{"formula": "CGe3Si3Sn", "sg": "R3m", "case": "point defect Ga_{Sn}, 1 in 4", "xc": "r2SCAN+SOC", "average DOS within approximately ±0.4 eV of the Fermi level [states/eV per atom]": 0.106}
{"formula": "O2Ru", "sg": "P42/mnm", "case": "point defect N_{O}, 6.25% N", "xc": "DFT-r2SCAN", "average DOS within approximately ±0.4 eV of the Fermi level [states/eV per atom]": 0.594}
{"formula": "CaScSn6", "sg": "P4/mmm", "xc": "HISS", "average DOS within approximately ±0.4 eV of the Fermi level [states/eV per atom]": 0.363}
{"formula": "A15 AlMo3", "case": "point defect Nb_{Al}, 12.5% Nb", "xc": "AM05", "average DOS within approximately ±0.4 eV of the Fermi level [states/eV per atom]": 0.488}
{"formula": "MgRhSi2", "sg": "Cmcm", "case": "point defect V_{Si}×, 32-atom cell", "xc": "optB88-vdW", "average DOS within approximately ±0.4 eV of the Fermi level [states/eV per atom]": 0.298}
{"formula": "O2Sc4Sn3Y2", "sg": "I4/mmm", "case": "point defect As_{Sn} (8-fold site), 1 in 9", "xc": "r2SCAN+SOC", "average DOS within approximately ±0.4 eV of the Fermi level [states/eV per atom]": 0.520}
{"formula": "AsNi2PRh2", "sg": "P4mm", "case": "point defect Bi_{As}, 1 in 4", "xc": "AM05", "average DOS within approximately ±0.4 eV of the Fermi level [states/eV per atom]": 0.271}
{"formula": "CuIrO3", "sg": "C2/m", "xc": "DFT (LDA)", "average DOS within approximately ±0.4 eV of the Fermi level [states/eV per atom]": 0.632}
{"formula": "S3Sc4Si", "sg": "I4/mmm", "xc": "DFT-r2SCAN", "average DOS within approximately ±0.4 eV of the Fermi level [states/eV per atom]": 0.364}
{"formula": "InPd2Zn", "sg": "P4/mmm", "xc": "r2SCAN-L", "average DOS within approximately ±0.4 eV of the Fermi level [states/eV per atom]": 0.382}
{"formula": "FeGeHf", "sg": "P4/nmm", "case": "point defect V_{Ge}×, 24-atom cell", "xc": "DFT-PBEsol", "average DOS within approximately ±0.4 eV of the Fermi level [states/eV per atom]": 0.830, "electron spin polarization in an energy window around E_F [%]": -16.86, "total magnetic moment per cell [μB]": 5.934, "largest on-site spin moment [μB]": 1.480}
{"formula": "Ba2NiO4", "sg": "I4/mmm", "case": "point defect V_{O}× (next to 1 Ni), 35-atom cell", "xc": "DFT-PBEsol", "average DOS within approximately ±0.4 eV of the Fermi level [states/eV per atom]": 0.707}
{"formula": "Al5CoNb", "sg": "P4/mmm", "xc": "DFT-r2SCAN", "average DOS within approximately ±0.4 eV of the Fermi level [states/eV per atom]": 0.449}
{"formula": "Nb5Si3", "sg": "P63/mcm", "case": "Hf substituting for Nb (8-fold site), 5% Hf", "xc": "DFT-PBEsol", "average DOS within approximately ±0.4 eV of the Fermi level [states/eV per atom]": 0.729}
{"formula": "CHf6N5", "sg": "R-3", "case": "point defect As_{N} (site 1 of 3), 1 in 20", "xc": "mTASK", "average DOS within approximately ±0.4 eV of the Fermi level [states/eV per atom]": 0.182}
{"formula": "CoAg2CuSn4", "sg": "P2/m", "case": "neutral Co-on-Sn antisite (6-fold site), 32-atom cell", "xc": "DFT-r2SCAN", "average DOS within approximately ±0.4 eV of the Fermi level [states/eV per atom]": 0.467, "electron spin polarization in an energy window around E_F [%]": -15.41, "total magnetic moment per cell [μB]": 5.348, "largest on-site spin moment [μB]": 2.086}